Computed values

O at the [1-10]-tilt Σ11 (113) symmetric grain boundary in fcc Cu, interstitial solute, 4.72×10¹⁴ atoms/cm²; r²SCAN; smallest distance between an oxygen atom and any copper atom 1.97 Å; Bader charge q<sub>B</sub> of the O impurity -1.13 e; solute-induced expansion normal to the boundary (relative to the clean boundary) 0.24 Å